Compound; Space group; System; Functional; Remark; Surface energy [J/m²]
BaAs₂Te₂Se₆(110); P1̄, no. 2; 8.6 Å film; r2SCAN+SOC; doubtful: it includes the strain energy of another functional's geometry; 0.1
CrCo₄(001); I4/m, no. 87; 6.9 Å film; GGA-PBEsol; doubtful; 3.1
HfNiAuAl(101̄0); P3̄m1, no. 164; 3.7 Å film; WC; doubtful: it includes the strain energy of another functional's geometry; 2.5
La5GaSe4; I4/m; (100) surface, 19.2 Å film; MACE-MPA-0 (machine-learned potential); -; 0.8
InGaNAs(010); Cm, no. 8; 9.2 Å film; GGA-PBEsol; -; 0.3
Co3Ga2; P4/mmm; (110) surface, 5.9 Å film; HSE; doubtful: it includes the strain energy of another functional's geometry; 1.1
VMo4; C2/m; (001) surface, 5.3 Å film; HSE; doubtful: it includes the strain energy of another functional's geometry; 3.4
CaMgIn; Pnma; (001) surface, 8.7 Å film; r²SCAN; -; 0.8
Fe₅Co₃PdNi(110); P4mm, no. 99; 5.7 Å film; r²SCAN; -; 2.2
AuCu(001); I4₁/amd, no. 141; 12.0 Å film; vdW-DF3-opt2; doubtful: it includes the strain energy of another functional's geometry; 1.4
MgBiO₃(112̄0); R3̄, no. 148; 11.1 Å film; HISS+SOC; doubtful: it includes the strain energy of another functional's geometry; 0.7
In₂AlP₃(110); Cmc2₁, no. 36; 11.9 Å film; HSE; -; 0.7
In₄AlP₄As(100); I4̄m2, no. 119; 4.1 Å film; GGA-PBEsol; -; 0.6
CoCuInBi(110); Pmc2₁, no. 26; 6.4 Å film; PBEsol+SOC; -; 0.6
KNa₂VSe₄(100); I4̄2m, no. 121; 11.2 Å film; r²SCAN; -; 0.2
UMn₄P₂(001); P4₂/mnm, no. 136; 7.1 Å film; GGA-PBEsol; -; 2.8